Simulation summary

ZnLaMg [P31m, trigonal], point defect Ga<sub>Zn</sub> (next to 6 La and 3 Mg), sublattice concentration 1/9 by MS0 (remark: doubtful: it includes the strain energy of another functional's geometry) -> energy of substitution -0.71 eV
Al<sub>4</sub>NiPt<sub>3</sub> [P4/mmm, tetragonal], point defect Cu<sub>Pt</sub> (14-fold site), sublattice concentration 1/12 by r2SCAN+rVV10 -> energy of substitution 1.01 eV
Ga<sub>7</sub>Te<sub>10</sub> [R32, rhombohedral], point defect Cl<sub>Te</sub> (site 1 of 5), sublattice concentration 1/20 by DFT (r2SCAN) -> energy of substitution -0.05 eV
Au6GeBi2 [P-3], Mg substituting for Bi, 1 in 6 by WC (remark: doubtful: it includes the strain energy of another functional's geometry) -> energy of substitution -1.07 eV